{"formula": "GaAs", "case": "Ga on the As site complexed with Ga on the As site, charge 0, spin 1, about Cs symmetry, nucleus: As with 4 Ga at 2.45 to 2.47 Å, 3.98 Å from the atom with the most spin", "xc": "PBEsol on HSE06 geometries", "remark": "the ground state is unsure; not a gapped ground state in this method; the isotropic part lacks core polarization; in a test radical the isotropic part was over 25% off the all-electron value", "isotropic part of the ⁷⁵As hyperfine interaction [MHz]": 10.8, "axial component T of the As-75 hyperfine tensor (A∥ = a_iso + 2T) [MHz]": 9.06}